Simulation summary

At the r²SCAN on HSE06 geometries level, the iron interstitial in baddeleyite-type hafnium dioxide (charge +1, spin 3/2, about Ci symmetry, nucleus: Hf with 7 O at 2.03 to 2.26 Å, 4.68 Å from the atom with the most spin, mean of 2 alike) (remark: hardly checked against measurements for such a metal; the isotropic part lacks core polarization) shows a ¹⁷⁷Hf isotropic hyperfine parameter a_iso of 0.86 MHz and a ¹⁷⁷Hf anisotropic hyperfine parameter b (A∥ = a + 2b) of 0.14 MHz.